Crystal  Symmetry  Functional  Volume [Å^3/atom]
AlSbTeZn  R3m, rhombohedral  hybrid DFT (HSE06)  29
CoFe₆Si  P4/mmm, tetragonal  revTPSS  11